Simulation summary

r2SCAN predicts that the (001) face of monoclinic BiS2 (bismuth disulfide) [No. 12] (4.4 Å film) has an electron affinity of 3.9 eV.

PBEsol predicts that indium incorporated on the zinc sublattice (site 2 of 4) in rhombohedral Zn3S2Se [No. 146] (1 in 12) (remark: doubtful: the moment doesn't fit the electron count, so bands are partly filled on this k-mesh) has a net spin moment of the cell of 0.777 μB and a largest spin moment on one atom of 0.210 μB.

PBE+D3(BJ) predicts that a two-dimensional structure of rhombohedral Bi2Te2Se [No. 166] (2 layers) has a mean distance to the nearest neighbour of 3.050 Å, a height between the outermost atoms of 17.20 Å and a mean spacing of the layers of 9.957 Å.

PBE+D3(BJ) predicts that neutral indium on the arsenic site (next to 1 Al and 3 In) in rhombohedral In2Ga2AlAs5 (indium gallium aluminum arsenide) [No. 160] (40-atom cell) (remark: doubtful) has a net spin moment of the cell of 0.000 μB.

LDA gives a neutral interstitial oxygen atom in trigonal SiC (carborundum) [No. 156] (40-atom cell, from the pure elements) (remark: doubtful: it includes the strain energy of another functional's geometry) a formation energy of 0.5 eV.

PBE+D3(BJ) gives phosphorus incorporated on the sulfur sublattice (next to 3 V) in hexagonal WVS4 (tungsten vanadium sulfide) [No. 187] (6.25% P) a density of states within about 0.4 eV of the Fermi level of 0.322 states/eV per atom, a spin polarisation near the Fermi level of -1.78 %, a net spin moment of the cell of 3.145 μB and a largest spin moment on one atom of 0.748 μB.

PBE+D3(BJ) predicts that a two-dimensional structure of trigonal ordered In0.5Ga0.5Se [No. 156] (1 layer) has a calculated band gap of 1.6 eV.

PBEsol gives the (0001) face of hexagonal intermetallic Co3Ga [No. 194] (8.1 Å film) a calculated band gap of 0.0 eV.